| crystal | method | remark | result |
|---|---|---|---|
| ZnSe grown in a hydrogen ambient (10^0 bar, 1000 °C, anion share 0.55) with Li at a doping level of 10^16 cm⁻³ and given a post-growth anneal at 450 °C | HSE (33% exact exchange) defect and phase energies in mass action | - | log₁₀ of the solubility C_sol in cm⁻³ 20.42; dopant supersaturation -1.17 eV |
| crystal of CuInSe2 grown at anion share 1, copper share 1 and a temperature of 600 °C, with lithium doping of 10^17.2 per cm³ | VASP (PBEsol with hybrid band edges) | a lower limit | log₁₀ of the solubility C_sol in cm⁻³ 21.50 |